First-principles data

rhombohedral Ca8Pt7CF48 (R-3)
functional: r2SCAN0
ΔHf: -2.6 eV/atom

orthorhombic ZrAsS (011) surface (Immm)
functional: r2SCAN+rVV10
remark: on (011), next to S and Zr
energy barrier for dissociative chemisorption of H2(g) with the chosen functional: 1.33 eV
ΔE‡(H2* dissociation, this run's XC functional): 1.47 eV
energy of the H2 splitting transition state in the functional used for this attempt: 1.33 eV
E_ads(dissociated H2, adjacent fragments, this run's functional): 1.15 eV

tetragonal strontium aluminum oxide (Sr12Al14O33) (I-4), Cu_i center
functional: r2SCAN, against HSE06's band edges
donor CTL below the CB minimum: 0.46 eV
energy of the defect's acceptor level (E_VBM = 0): 2.37 eV
ionization energy of the deepest defect level, measured from the nearer band edge: 0.46 eV

AgCdAlTe3 (I-42d)
functional: HSE06 hybrid DFT
calculated E_gap: 1.7 eV

orthorhombic magnesium osmium oxide (MgOsO4) (Cmmm), (010)-oriented surface
functional: HSE06, as a correction to r2SCAN+rVV10
HSE06 ionization potential: 7.63 eV
electron affinity χ of the lowest-energy surface calculated with HSE06: 5.92 eV

orthorhombic actinium aluminum silicide (Ac2Al3Si) (Pmm2)
functional: r2SCAN meta-GGA
net magnetization: 0.0 μ_B/atom

BaZn2P2 (I4/mmm)
functional: r2SCAN meta-GGA
crystal density: 5.15 g cm⁻³
decomposition energy (negative if stable): 25 meV atom⁻¹
atomization energy per atom: 3.17 eV/atom

Sr3Ga2O6 (P21/c)
functional: HSE06 hybrid DFT
net magnetization: 0.0 μ_B/atom